Simulation summary

At the HSE06 level, double perovskite Ba2YSbO6 (Fm-3m, No. 225) shows a theoretical energy gap of 5.73 eV.
According to PBEsol, from the optical spectrum, SrCa2Cd (Cmcm, No. 63) (wavelength: 532, thickness: 10) has a plasma frequency of the Drude term of 3.03 eV.
According to r2SCAN+D4, NO2ClF2 (P1, No. 1) has a net magnetization of 0.00 μB/atom.
At the r2SCAN level, MgCr4SiB4 (Cmmm, No. 65) shows a theoretical density of 5.33 g/cm³, a decomposition energy (negative if stable) of 149 meV atom⁻¹, an atomisation energy per atom of 4.73 eV per atom and an electronic density of states at the Fermi level N(E_F) of 0.33 per eV per atom.
At the r2SCAN level, YbAl2ThO6 (Pmn2_1, No. 31) shows a formation energy of -3.52 eV per atom.
At the r2SCAN+rVV10 level, LiSrP (Pnma, No. 62) shows a net magnetization of 0.00 μB/atom.
According to optB86b-vdW, K2InBrCl2 (Immm, No. 71) has a formation energy of -1.65 eV per atom.
At the r2SCAN+rVV10 level, BaAg2TiS4 (I-42m) shows a net magnetization of 0.00 μB/atom.